First-principles data

* rhombohedral RhYBa3O6 (R-3c, No. 167), holes: HSE06 + spin-orbit coupling (remark: The holes are so heavy that they may hop rather than move in bands, which the calculation assumes) Seebeck coefficient at 900 K and a carrier concentration of 1e+18 cm⁻³ 855 μV K⁻¹, Seebeck coefficient at 900 K and a carrier concentration of 1e+19 cm⁻³ 656 μV K⁻¹, Seebeck coefficient at 900 K and a carrier concentration of 1e+20 cm⁻³ 458 μV K⁻¹, Seebeck coefficient at 900 K and a carrier concentration of 1e+21 cm⁻³ 262 μV K⁻¹
* Ca2WO5 (P21/c), holes: HSE06 + spin-orbit coupling Seebeck coefficient at 900 K and a carrier concentration of 1e+18 cm⁻³ 810 μV K⁻¹, Seebeck coefficient at 900 K and a carrier concentration of 1e+19 cm⁻³ 612 μV K⁻¹, Seebeck coefficient at 900 K and a carrier concentration of 1e+20 cm⁻³ 414 μV K⁻¹, Seebeck coefficient at 900 K and a carrier concentration of 1e+21 cm⁻³ 222 μV K⁻¹
* tetragonal SnPb3Te4 (P4/mmm, No. 123), electrons: HSE06 + spin-orbit coupling Seebeck coefficient at 900 K and a carrier concentration of 1e+18 cm⁻³ -28 μV K⁻¹, Seebeck coefficient at 900 K and a carrier concentration of 1e+19 cm⁻³ -82 μV K⁻¹, Seebeck coefficient at 900 K and a carrier concentration of 1e+20 cm⁻³ -136 μV K⁻¹
* triclinic sodium lanthanum double sulfate (NaLa(SO4)2) (P-1, No. 2), holes: HSE06 + spin-orbit coupling (remark: The holes are so heavy that they may hop rather than move in bands, which the calculation assumes) Seebeck coefficient at 900 K and a carrier concentration of 1e+18 cm⁻³ 798 μV K⁻¹, Seebeck coefficient at 900 K and a carrier concentration of 1e+19 cm⁻³ 600 μV K⁻¹, Seebeck coefficient at 900 K and a carrier concentration of 1e+20 cm⁻³ 401 μV K⁻¹, Seebeck coefficient at 900 K and a carrier concentration of 1e+21 cm⁻³ 201 μV K⁻¹
* monoclinic Pt3Mg2O8 (C2/m, No. 12), holes: r2SCAN + spin-orbit coupling Seebeck coefficient at 900 K and a carrier concentration of 1e+18 cm⁻³ 788 μV K⁻¹, Seebeck coefficient at 900 K and a carrier concentration of 1e+19 cm⁻³ 590 μV K⁻¹, Seebeck coefficient at 900 K and a carrier concentration of 1e+20 cm⁻³ 392 μV K⁻¹, Seebeck coefficient at 900 K and a carrier concentration of 1e+21 cm⁻³ 199 μV K⁻¹
* Sr3(BO3)P (P63/mmc), electrons: r2SCAN + spin-orbit coupling Seebeck coefficient at 900 K and a carrier concentration of 1e+18 cm⁻³ -737 μV K⁻¹, Seebeck coefficient at 900 K and a carrier concentration of 1e+19 cm⁻³ -540 μV K⁻¹, Seebeck coefficient at 900 K and a carrier concentration of 1e+20 cm⁻³ -349 μV K⁻¹, Seebeck coefficient at 900 K and a carrier concentration of 1e+21 cm⁻³ -181 μV K⁻¹
* AgTaF6 (P-31c), electrons: r2SCAN + spin-orbit coupling (remark: The electrons are so heavy that they may hop rather than move in bands, which the calculation assumes) Seebeck coefficient at 900 K and a carrier concentration of 1e+18 cm⁻³ -832 μV K⁻¹, Seebeck coefficient at 900 K and a carrier concentration of 1e+19 cm⁻³ -633 μV K⁻¹, Seebeck coefficient at 900 K and a carrier concentration of 1e+20 cm⁻³ -435 μV K⁻¹, Seebeck coefficient at 900 K and a carrier concentration of 1e+21 cm⁻³ -235 μV K⁻¹
* cubic strontium metagermanate (SrGeO3) (Pm-3m, No. 221), electrons: r2SCAN + spin-orbit coupling (remark: The undoped crystal's own electrons and holes change the coefficient by 10 μV/K or more up to 10¹⁸ per cm³ at 900 K, and the second set's often at heavier doping and lower temperature too. Those values hang on the gap, and on giving electrons and holes the same relaxation time. r2SCAN usually makes a gap too narrow. HSE06 gives these bands a gap of 2.01 eV) Seebeck coefficient at 900 K and a carrier concentration of 1e+18 cm⁻³ -406 μV K⁻¹, Seebeck coefficient at 900 K and a carrier concentration of 1e+19 cm⁻³ -231 μV K⁻¹, Seebeck coefficient at 900 K and a carrier concentration of 1e+20 cm⁻³ -83 μV K⁻¹